* Ce2Ni3ZnSi4 (P-4m2): r2SCAN mean Ce Bader volume 18.8 Å³, mean Ni Bader volume 14.5 Å³, mean Zn Bader volume 13.7 Å³, mean Si Bader volume 15.7 Å³
* BaGa2Sb2O7 (R32): r2SCAN mean Ba Bader volume 26.6 Å³, mean Ga Bader volume 8.9 Å³, mean Sb Bader volume 24.8 Å³, mean O Bader volume 17.6 Å³
* Mg2MnF6 (P-31m): r2SCAN+U mean Mg Bader volume 4.4 Å³, mean Mn Bader volume 10.2 Å³, mean F Bader volume 14.1 Å³
* Pu2C2I (C2/c): r2SCAN mean Pu Bader volume 21.3 Å³, mean C Bader volume 13.0 Å³, mean I Bader volume 36.7 Å³
* MgPdZnGa2 (P21/m): r2SCAN mean Mg Bader volume 6.3 Å³, mean Pd Bader volume 22.4 Å³, mean Zn Bader volume 18.7 Å³, mean Ga Bader volume 18.3 Å³
* Cu3Te2S (Cmcm): r2SCAN mean Cu Bader volume 14.6 Å³, mean Te Bader volume 31.5 Å³, mean S Bader volume 22.0 Å³
* CuAuSb (P4/nmm): r2SCAN mean Cu Bader volume 11.8 Å³, mean Au Bader volume 21.9 Å³, mean Sb Bader volume 22.2 Å³
* Pt2AuZn4 (Cmmm): r2SCAN mean Pt Bader volume 20.0 Å³, mean Au Bader volume 20.9 Å³, mean Zn Bader volume 12.4 Å³
* TaNi3 (P21/m): r2SCAN mean Ta Bader volume 12.5 Å³, mean Ni Bader volume 11.8 Å³
* KTi3Bi5 (P6/mmm): r2SCAN+rVV10 mean K Bader volume 24.3 Å³, mean Ti Bader volume 12.8 Å³, mean Bi Bader volume 39.8 Å³
* ScCrTaO6 (P4_2nm): r2SCAN+U mean Sc Bader volume 8.3 Å³, mean Cr Bader volume 6.9 Å³, mean Ta Bader volume 9.0 Å³, mean O Bader volume 12.5 Å³
* Fe3GeC (Cmcm): r2SCAN mean Fe Bader volume 10.1 Å³, mean Ge Bader volume 15.3 Å³, mean C Bader volume 8.6 Å³
* RbMn3O8 (C2/m): r2SCAN+U mean Rb Bader volume 25.7 Å³, mean Mn Bader volume 7.4 Å³, mean O Bader volume 15.2 Å³
* TiRuOsSi (F-43m): r2SCAN mean Ti Bader volume 8.2 Å³, mean Ru Bader volume 15.8 Å³, mean Os Bader volume 18.6 Å³, mean Si Bader volume 10.9 Å³
* Y4BCl5 (C2/m): r2SCAN+rVV10 mean Y Bader volume 15.9 Å³, mean B Bader volume 24.4 Å³, mean Cl Bader volume 30.3 Å³
* LiCo8O16 (P1): r2SCAN+U mean Li Bader volume 3.2 Å³, mean Co Bader volume 6.8 Å³, mean O Bader volume 12.6 Å³
* Rb3BS3 (P2_1/c): r2SCAN+rVV10 mean Rb Bader volume 28.6 Å³, mean B Bader volume 4.6 Å³, mean S Bader volume 36.9 Å³
* Zr2InSb3 (P-4m2): r2SCAN mean Zr Bader volume 16.1 Å³, mean In Bader volume 22.1 Å³, mean Sb Bader volume 29.9 Å³
* SbBO3 (P-1): r2SCAN+rVV10 mean Sb Bader volume 18.8 Å³, mean B Bader volume 1.5 Å³, mean O Bader volume 14.9 Å³
* Ca2FeO3Cl (P4/nmm): r2SCAN+U mean Ca Bader volume 12.3 Å³, mean Fe Bader volume 7.6 Å³, mean O Bader volume 13.8 Å³, mean Cl Bader volume 27.3 Å³
* ZrCoP (P2_1/m): r2SCAN mean Zr Bader volume 12.7 Å³, mean Co Bader volume 12.0 Å³, mean P Bader volume 16.8 Å³
* Mg3Rh4Bi (R-3m): r2SCAN mean Mg Bader volume 5.3 Å³, mean Rh Bader volume 22.7 Å³, mean Bi Bader volume 18.9 Å³
* sarcopside-type tribasic magnesium phosphate: r2SCAN mean Mg Bader volume 4.8 Å³, mean P Bader volume 2.7 Å³, mean O Bader volume 15.3 Å³
* ThCr2Si2-type BaPd2As2: r2SCAN mean Ba Bader volume 24.5 Å³, mean Pd Bader volume 19.5 Å³, mean As Bader volume 21.5 Å³
* C15H17FN2O2 (P-1): r2SCAN+rVV10 mean C Bader volume 9.2 Å³, mean H Bader volume 6.5 Å³, mean O Bader volume 15.4 Å³, mean N Bader volume 12.6 Å³, mean F Bader volume 14.8 Å³
* Ba2SrAl2P4 (C2/m): r2SCAN+rVV10 mean Ba Bader volume 28.5 Å³, mean Sr Bader volume 18.3 Å³, mean Al Bader volume 6.9 Å³, mean P Bader volume 36.2 Å³
* CsTl2MoBr6 (P2_1/c): r2SCAN+U+rVV10 mean Cs Bader volume 39.4 Å³, mean Tl Bader volume 32.8 Å³, mean Mo Bader volume 15.4 Å³, mean Br Bader volume 37.1 Å³
* Ba2RhPaO6 (Fm-3m): r2SCAN mean Ba Bader volume 22.5 Å³, mean Rh Bader volume 11.7 Å³, mean Pa Bader volume 14.8 Å³, mean O Bader volume 12.8 Å³
* Sr2Pt4InSn3 (P-4m2): r2SCAN mean Sr Bader volume 19.2 Å³, mean Pt Bader volume 27.5 Å³, mean In Bader volume 20.1 Å³, mean Sn Bader volume 21.2 Å³
* Ba3ReO5Cl2 (Cmcm): r2SCAN mean Ba Bader volume 25.9 Å³, mean Re Bader volume 11.3 Å³, mean O Bader volume 15.5 Å³, mean Cl Bader volume 33.2 Å³
* Li4Sr3As2P2 (Immm): r2SCAN mean Li Bader volume 3.7 Å³, mean Sr Bader volume 19.5 Å³, mean As Bader volume 43.9 Å³, mean P Bader volume 33.6 Å³
* YbAgSb (Pnma): r2SCAN mean Yb Bader volume 17.9 Å³, mean Ag Bader volume 22.2 Å³, mean Sb Bader volume 32.9 Å³